DFT results

Formula, Symmetry, System, Functional, Remark, Binding energy of the complex (positive if association is favoured) [eV]
Ru, P63/mmc, "Mn-O pair (Mn on Ru's site and interstitial O), 96-site supercell, 1.77 Å apart, sharing no host neighbours, O beside 3 Ru", PBEsol on rescaled r2SCAN geometries, not checked against measurements; the functionals find different magnetic states, 1.081